DFT results

Crystal & System & Functional & Remark & Result \\
\hline
Si$_{2}$N$_{2}$O (amorphous surface, NH$_{2}$: 1.7 nm⁻², OH: 3.4 nm⁻², NH: 3.4 nm⁻²) & band of the bend of OH bonded to Si (the highest in wavenumber of 3 such; 2 modes per cell), cell covering 1.2 square nanometres & DFT-PBEsol & such values missed their lab check in r2SCAN+rVV10; one small patch, and a learned potential made the glass & intensity-weighted mean harmonic frequency 1025 cm^-1 \\
hydroxyl-terminated monoclinic HfO$_{2}$($\bar{1}$11) with 2.3 terminal and 2.3 bridged OH per nm² & band of the antisymmetric C-H stretch of CH3 bonded to Si (6 modes per cell) at the reacting site after the step O-H* + SiMe3Cl → O-SiMe3* + HCl, cell covering 1.3 square nanometres & rev-vdW-DF2 & such values missed their lab check in r2SCAN+rVV10; the product may have lower forms & intensity-weighted mean harmonic frequency 3001 cm^-1 \\
β-Si3N4(0001) with 6.0 NH2 and 6.0 NH per nm² & band of the symmetric N-H stretch of hydrogen-bonded NH2 bonded to Si (one mode per cell) at the reacting site after the step N-H* + Hf(MeCp)2Me(OMe) → N-Hf(MeCp)2(OMe)* + CH4, 1.5 nm² cell & r2SCAN+rVV10 & such values missed their lab check in r2SCAN+rVV10; the product may have lower forms & harmonic normal-mode frequency 3492 cm^-1; harmonic vibrational frequency upon H-to-D isotopic substitution 2525 cm^-1 \\
(101) surface of α-cristobalite SiO$_{2}$ with 4.9 Q³ silanols/nm² & band of the symmetric Ru-C stretch of CH bonded to two C and Ru (one mode per cell) at the reacting site after the step O-H* + Ru(EtCp)(dmpd) → O-Ru(EtCp)* + Hdmpd (dmpd = 2,4-dimethylpentadienyl), cell covering 1.6 square nanometres & r2SCAN+rVV10 & such values missed their lab check in r2SCAN+rVV10; the product may have lower forms; less sure, as it couples to atoms that were held & harmonic normal-mode frequency 447 cm^-1; harmonic vibrational frequency upon H-to-D isotopic substitution 415 cm^-1 \\